First-principles data

Formula	Symmetry	Method	Cell volume per atom [Å³ per atom]
tetragonal Mg2 Se4 W1	P-4m2	r2SCAN+rVV10	22.5
triclinic Fe10 O30 V9	P1	r2SCAN+U	10.3
Na7Ni3Al10O24	Amm2	r2SCAN	9.9
orthorhombic Co4 Ge3 Pd4 Sn1	Amm2	r2SCAN	14.3
tetragonal B1 H3 Hg1 Te1	I-4	r2SCAN+rVV10	17.2
Li2CrTi3N6	Pm	r2SCAN	10.8
tetragonal Ba1 Mg1 Se6 Sn2	I4/mcm	r2SCAN	32.8
orthorhombic Ba1 In2 Pt5	Cmc2_1	r2SCAN	20.7
orthorhombic Pt1 Sb2 Sn1 V2	Cmcm	r2SCAN	21.1
Ti3Sn8	Pmmm	r2SCAN	24.9
monoclinic Bi2 Fe2 H2 O7	Cc	r2SCANh	12.2
monoclinic Mn1 N3 V5	Cm	r2SCAN	10.4
Hf2Ti3Co2Pd13	P4/mmm	r2SCAN	14.8
triclinic O5 Sb1 Y2	P-1	r2SCAN+rVV10	13.6
Sr3Au2O4	P21/c	r2SCAN	18.3
tetragonal Ni1 O4 U1	I4_1md	r2SCAN+U	12.8